First-principles data

## WC-type ZrTe
r2SCAN+rVV10 results
calculated VBM–CBM gap: 0.00 eV

## LiZnP [F-43m]
TASK results
calculated VBM–CBM gap: 2.16 eV
measured: band gap 2.04 eV (direct)

## cubic TlRbCl2 [Fm-3m]
DFT-HSE06 results
calculated VBM–CBM gap: 4.81 eV

## triclinic Cd6Ti6O20Te [P1]
DFT-HSE06 results
calculated VBM–CBM gap: 3.90 eV